Calculations on As4 In4 S1 Zn1 (R3m, no. 160) with r2SCAN+rVV10 yield a calculated band gap of 0.2 eV.
With optB88-vdW, we obtain for Mg1 Pb2 S1 Se2 (Imm2, no. 44) a volume of 26 Å³/atom.